Compound, System, Functional, Remark, Result
clean monoclinic ZrO₂(1̄11) slab, "Cl atom (bonded to Al, and to Zr of the surface) of intact adsorbed AlMe2Cl, adsorbed at a surface density of 0.75 × 10¹⁴ per cm²", r2SCAN ΔSCF on r2SCAN+rVV10 geometries, "its lab check passed, but had no case like this", "Cl 2p3/2 binding energy (referenced to the vacuum level of the adsorbate-free surface, calibrated to one measured line) 204.09 eV"
"HfO₂ (amorphous, 6.7 surface OH per nm²)", "Cl atom (bonded to Nb; Cl-Nb 2.31 Å) of intact adsorbed NbCl5, adsorbed at a surface density of 0.84 × 10¹⁴ per cm²", PBEsol ΔSCF on r2SCAN+rVV10 geometries, "its lab check passed, but had no case like this; one small patch, and a learned potential made the glass; a bond of the surface opens", "Cl 2p3/2 binding energy (referenced to the vacuum level of the adsorbate-free surface, calibrated to one measured line) 203.56 eV"
Cl-terminated Si(100)-(2×1) (one Cl per dimer atom), "Cl atom (in Cl2S, which has no bond to the surface; bonded to S; one of 2 alike) of reacted SOCl2 (split into Cl2S (with no bond to the surface) and O (on Si)), adsorbed at a surface density of 0.85 × 10¹⁴ per cm²", HSE06 ΔSCF on r2SCAN+rVV10 geometries, "its lab check passed, but had no case like this; other products may be lower; less sure, as electrons probably drifted into a level that the hole pulls down", "Cl 2p3/2 binding energy (referenced to the vacuum level of the adsorbate-free surface, calibrated to one measured line) 205.37 eV"
pristine tungsten (110) substrate, "Cl atom (bonded to 3 W of the surface; one of 2 alike) of the adsorbed product of the step WCl4* → WCl3* + Cl* (earlier: WCl5 dissociates at its bond to Cl), adsorbed at a surface density of 0.88 × 10¹⁴ per cm²", PBEsol ΔSCF on r2SCAN+rVV10 geometries, "its lab check passed, but had no case like this; the product may have lower forms", Cl 2p3/2 core-level binding energy relative to EF (calibrated against one experimental peak) 199.66 eV